{"formula": "α-cristobalite SiO2(101) with a trimethylsiloxy grafting density of 2.4 nm⁻² and 2.4 OH groups per nm²", "case": "band of the antisymmetric Si-C stretch of CH3 bonded to Si (mixed with the rock of CH3 bonded to Si; 3 modes per cell), 1.6 nm² cell", "xc": "r2SCAN+rVV10", "remark": "one of several forms of this termination", "⟨d⟩ of the stretching bonds [Å]": 1.860, "Cartesian spring constant between the bonded atoms along the internuclear axis [eV/Å²]": 15.2}
{"formula": "bare Mo(110)", "case": "band of the symmetric Mo-C stretch of C bonded to three Mo and O (one mode per cell) at the reacting site after the step W(CO)6 → W(CO)5* + CO*, 1.1 nm² cell", "xc": "GGA-PBEsol", "remark": "the product may have lower forms", "⟨d⟩ of the stretching bonds [Å]": 2.092}
{"formula": "hydroxylated α-Al2O3(0001), with 15.3 bridging OH per nm²", "case": "band of the O-H stretch of hydrogen-bonded OH bonded to three Al (one mode per cell) at the reacting site after the step O-SiMe3* + AlMe3 → O-AlMe2* + SiMe4 (earlier: SiMe3(NMe2) binds at O-H and loses NMe2 as HNMe2), 1.4 nm² cell", "xc": "GGA-PBEsol", "remark": "the product may have lower forms", "⟨d⟩ of the stretching bonds [Å]": 1.012}
{"formula": "a-InGaZnO4 (6.9 OH/nm²)", "case": "band of the O-H stretch of weakly hydrogen-bonded OH bonded to Ga and In (one mode per cell) at the reacting site after the step O-SiH2(NEt2)* + H2O → O-SiH2(OH)* + HNEt2 (earlier: SiH2(NEt2)2 binds at O-H and loses NEt2 as HNEt2), 1.2 nm² cell", "xc": "rev-vdW-DF2", "remark": "one small patch, and a learned potential made the glass; the product may have lower forms", "⟨d⟩ of the stretching bonds [Å]": 0.979}
{"formula": "(0001) surface of β-Si3N4 bearing 6.0 NH2 and 6.0 NH per square nanometer", "case": "band of the symmetric C-H stretch of CH3 bonded to C (2 modes per cell) at the reacting site before the step N-Hf(NH2)(NEtMe)2* + NH3 → N-Hf(NH2)2(NEtMe)* + HNEtMe (earlier: Hf(NEtMe)4 binds at N-H and loses NEtMe as HNEtMe, then NH3 replaces the grafted group's NEtMe with NH2, releasing HNEtMe), 1.5 nm² cell", "xc": "GGA-PBEsol", "⟨d⟩ of the stretching bonds [Å]": 1.104}
{"formula": "Si(100)-(2×1) with the dangling bond of each dimer atom saturated by H", "case": "band of the antisymmetric C-H stretch of CH3 bonded to C (4 modes per cell) at the reacting site after the step Si-H* + Hf(MeCp)2Me(OMe) → Si-Hf(MeCp)2(OMe)* + CH4, 1.2 nm² cell", "xc": "r2SCAN+rVV10", "remark": "the product may have lower forms", "⟨d⟩ of the stretching bonds [Å]": 1.093, "Cartesian spring constant between the bonded atoms along the internuclear axis [eV/Å²]": 29.9}
{"formula": "clean Ru(0001)", "case": "band of the Si-C stretch of CH3 bonded to Si (mixed with the rock of CH3 bonded to Si; the higher in wavenumber of 2 such; one mode per cell) at the reacting site after the step SiMe3* → SiMe2* + Me* (earlier: SiMe3(NMe2) dissociates at its bond to NMe2), 1.0 nm² cell", "xc": "GGA-PBEsol", "remark": "the product may have lower forms", "⟨d⟩ of the stretching bonds [Å]": 1.896}
{"formula": "zincblende ZnS(110) surface with one H2S adsorbed per surface Zn atom and 1/3 of the molecules dissociated to SH + H", "case": "band of the S-H stretch of weakly hydrogen-bonded SH2 bonded to Zn (the higher in wavenumber of 2 such; one mode per cell) at the reacting site before the step S-H* + MoO2Cl2 → S-MoO2Cl* + HCl, 1.2 nm² cell", "xc": "r2SCAN+rVV10", "⟨d⟩ of the stretching bonds [Å]": 1.364, "Cartesian spring constant between the bonded atoms along the internuclear axis [eV/Å²]": 20.9, "H-bond length d(H···S) [Å]": 2.40}
{"formula": "hydroxylated m-HfO2(001) (7.6 μ-OH per nm²)", "case": "band of the Hf-O stretch of OH bonded to three Hf (the lower in wavenumber of 2 such; one mode per cell) at the reacting site before the step O-H* + O-HfCl3* → (O)2HfCl2* + HCl (earlier: HfCl4 binds at O-H and loses Cl as HCl; one surface proton had also moved), 1.1 nm² cell", "xc": "GGA-PBEsol", "⟨d⟩ of the stretching bonds [Å]": 2.227}
{"formula": "clean Ir(111)", "case": "band of the Mo-Cl stretch of Cl bonded to Ir and Mo (one mode per cell) at the reacting site after the step MoO2Cl2 → MoOCl2* + O*, 1.0 nm² cell", "xc": "rev-vdW-DF2", "remark": "the product may have lower forms", "⟨d⟩ of the stretching bonds [Å]": 2.331}
{"formula": "bare W(110)", "case": "band of the C-O stretch of CO bonded to Mo (the highest in wavenumber of 3 such; one mode per cell) at the reacting site after the step Mo(CO)6 → Mo(CO)5* + CO*, 1.1 nm² cell", "xc": "GGA-PBEsol", "remark": "the product may have lower forms", "⟨d⟩ of the stretching bonds [Å]": 1.151}